RbW2SbO8 (space group P2/c) by r2SCAN+rVV10 => formation energy -2.13 eV/atom